Simulation summary

fergusonite yttrium niobate [#15] by GGA-PBE → minimum atomic pair distance r_min 1.862 Å
Mo2TiHfC4 [#12] by GGA-PBE → minimum atomic pair distance r_min 2.121 Å